With r2SCAN, we obtain for a random alloy of CuAl0.75B0.25Se2 (I-42d) a mean nearest neighbour distances (Al–Se) of 2.39 Å and a mean nearest neighbour distances (B–Se) of 2.12 Å.
With r²SCAN+rVV10, we obtain for a substitutionally disordered alloy of In₀.₉₆₄La₀.₀₃₆P (F4̄3m, no. 216) a mean nearest neighbour distances (In–P) of 2.55 Å and a mean nearest neighbour distances (La–P) of 2.81 Å.
Calculations on a substitutionally disordered alloy of Gd₂TiRuO₇ (Fd3̄m, no. 227) with r2SCAN yield a mean nearest neighbour distances (Ti–O) of 1.97 Å and a mean nearest neighbour distances (Ru–O) of 2.00 Å.
With r2SCAN, we obtain for a substitutionally disordered alloy of Cr₀.₅Zn₀.₅Pt₃ (Pm3̄m, no. 221) a mean nearest neighbour distances (Cr–Pt) of 2.75 Å and a mean nearest neighbour distances (Zn–Pt) of 2.76 Å.
Calculations on a substitutionally disordered alloy of V₃Ge₀.₇₅As₀.₂₅ (Pm3̄n, no. 223) with r2SCAN yield a mean nearest neighbour distances (V–Ge) of 2.65 Å and a mean nearest neighbour distances (V–As) of 2.64 Å.
With r²SCAN+U, we obtain for a substitutionally disordered alloy of Sr₂V₀.₁₂₅Sn₀.₈₇₅O₄ (I4/mmm, no. 139) a mean nearest neighbour distances (V–O) of 1.96 Å and a mean nearest neighbour distances (Sn–O) of 2.05 Å.
With r2SCAN, we obtain for a random alloy of Ru0.25Ni0.75Si (P213) (remark: Its Ni was calculated without spin, though such an ion may have a moment. In our three tests the state with spin was the lower, so these values may be a wrong state's) a mean nearest neighbour distances (Ru–Ru) of 2.88 Å, a mean nearest neighbour distances (Ru–Ni) of 2.81 Å, a mean nearest neighbour distances (Ru–Si) of 2.45 Å, a mean nearest neighbour distances (Ni–Ni) of 2.76 Å and a mean nearest neighbour distances (Ni–Si) of 2.41 Å.
Calculations on a substitutionally disordered alloy of (La₀.₈₉₆Lu₀.₁₀₄)₂O₃ (Ia3̄, no. 206) with r2SCAN yield a mean nearest neighbour distances (La–O) of 2.44 Å and a mean nearest neighbour distances (Lu–O) of 2.29 Å.
Calculations on a substitutionally disordered alloy of (Ta₀.₆₂₅Ru₀.₃₇₅)₂O₅ (C2/c, no. 15) with r2SCAN yield a mean nearest neighbour distances (Ta–O) of 2.00 Å and a mean nearest neighbour distances (Ru–O) of 1.95 Å.
Calculations on a substitutionally disordered alloy of YGdO₃ (Ia3̄, no. 206) with r2SCAN yield a mean nearest neighbour distances (Y–O) of 2.29 Å and a mean nearest neighbour distances (Gd–O) of 2.32 Å.
With r2SCAN, we obtain for a substitutionally disordered alloy of Co₀.₅Sc₀.₅Pt₃ (Pm3̄m, no. 221) a mean nearest neighbour distances (Co–Pt) of 2.76 Å and a mean nearest neighbour distances (Sc–Pt) of 2.80 Å.
With r²SCAN+U, we obtain for a substitutionally disordered alloy of CaFe₀.₇₅Mg₀.₂₅Si₂O₆ (C2/c, no. 15) a mean nearest neighbour distances (Fe–O) of 2.13 Å and a mean nearest neighbour distances (Mg–O) of 2.09 Å.
Calculations on a substitutionally disordered alloy of Ta₂V₀.₅Ni₀.₅O₆ (P4₂/mnm, no. 136) with r²SCAN+U yield a mean nearest neighbour distances (V–O) of 2.12 Å and a mean nearest neighbour distances (Ni–O) of 2.09 Å.
Calculations on a substitutionally disordered alloy of Sr(Gd₀.₂₅Y₀.₇₅)₂O₄ (Pnma, no. 62) with r2SCAN yield a mean nearest neighbour distances (Gd–O) of 2.32 Å and a mean nearest neighbour distances (Y–O) of 2.29 Å.
Calculations on a substitutionally disordered alloy of ZnS₀.₉₃₃O₀.₀₆₇ (P6₃mc, no. 186) with r2SCAN yield a mean nearest neighbour distances (Zn–S) of 2.33 Å and a mean nearest neighbour distances (Zn–O) of 2.05 Å.
Calculations on a substitutionally disordered alloy of Mo₀.₇₅V₀.₂₅O₂ (P4₂/mnm, no. 136) with r²SCAN+U yield a mean nearest neighbour distances (Mo–O) of 2.03 Å and a mean nearest neighbour distances (V–O) of 1.97 Å.
Calculations on a substitutionally disordered alloy of Fe₀.₇₃₃Co₀.₂₆₇Ti₂S₄ (C2/m, no. 12) with r2SCAN (remark: One of its two starts of the spins gave no result, and may have been far lower, so its energies are only upper limits) yield a mean nearest neighbour distances (Fe–S) of 2.45 Å and a mean nearest neighbour distances (Co–S) of 2.43 Å.
Calculations on a substitutionally disordered alloy of LuV₀.₈₇₅Ni₀.₁₂₅O₃ (Pnma, no. 62) with r²SCAN+U yield a mean nearest neighbour distances (V–O) of 2.00 Å and a mean nearest neighbour distances (Ni–O) of 2.06 Å.
With r2SCAN, we obtain for a substitutionally disordered alloy of Nb₀.₇₃₃Zr₀.₂₆₇C (Fm3̄m, no. 225) a mean nearest neighbour distances (Nb–C) of 2.26 Å and a mean nearest neighbour distances (Zr–C) of 2.30 Å.
Calculations on a substitutionally disordered alloy of Mg₀.₇₃₃Tb₀.₂₆₇S (Fm3̄m, no. 225) with r2SCAN yield a mean nearest neighbour distances (Mg–S) of 2.63 Å and a mean nearest neighbour distances (Tb–S) of 2.75 Å.
With r²SCAN+rVV10, we obtain for a random alloy of PtSe0.229S1.771 (P-3m1) a mean nearest neighbour distances (Pt–Se) of 2.49 Å and a mean nearest neighbour distances (Pt–S) of 2.39 Å.
With r2SCAN, we obtain for a substitutionally disordered alloy of Mg₀.₅Zn₀.₅WO₄ (P2/c, no. 13) a mean nearest neighbour distances (Mg–O) of 2.09 Å and a mean nearest neighbour distances (Zn–O) of 2.11 Å.
With r2SCAN, we obtain for a substitutionally disordered alloy of Mg(Ta₀.₂₅Bi₀.₇₅)₂O₆ (P4₂/mnm, no. 136) a mean nearest neighbour distances (Ta–O) of 2.00 Å and a mean nearest neighbour distances (Bi–O) of 2.10 Å.
Calculations on a substitutionally disordered alloy of Bi₂Ge₀.₇₅Mn₀.₂₅Te₄ (R3̄m, no. 166) with r²SCAN+rVV10 yield a mean nearest neighbour distances (Ge–Te) of 2.99 Å and a mean nearest neighbour distances (Mn–Te) of 2.93 Å.